Formula & Space group & Case & experimental value & Method & Result \\
\hline
WMoSe3Te & Pmc21 & sheet, 2 layers & - & PBE+D3(BJ) & mean distance to the closest neighbouring atom 2.562 Å; thickness between the outermost atoms 10.14 Å; mean spacing of neighbouring layers 6.566 Å \\
trigonal GaAlBAs3 & P3m1, no. 156 & (11-20)-oriented surface, d_slab = 5.8 Å & - & r2SCAN meta-GGA & surface formation energy 0.6 J m-2 \\
chalcopyrite CuGaSe2 & I-42d, no. 122 & - & formation enthalpy = -0.8203 eV/atom & PET-OMAD-S (machine-learned potential) & E_f -0.5 eV/atom \\
monoclinic TiPdNi2Si4 & Pm, no. 6 & Al(Si) center (site 3 of 4), with 25% aluminum & - & GGA-PBEsol & a-axis lattice constant 5.782 Å; lattice parameter b 2.883 Å; lattice constant c 6.511 Å; mean dopant-site bond length (CN = 10) 2.657 Å; relative change in volume per atom 1.450 % \\
cubic AuPdZn2 & Fm-3m, no. 225 & (110)-oriented surface, d_slab = 4.4 Å & - & GGA-PBE & WF 4.6 eV \\
zinc-blende BP & - & (110)-oriented surface, d_slab = 6.4 Å & - & GGA-PBE & surface formation energy 1.9 J m-2 \\
orthorhombic Si2C & C2221, no. 20 & - & - & r2SCAN meta-GGA & average DOS within approximately ±0.4 eV of the Fermi level 0.048 states/eV per atom \\
orthorhombic Ta2CSe & Imm2, no. 44 & (010)-oriented surface, d_slab = 4.8 Å & - & DFT-LDA & calculated bandgap 0.0 eV \\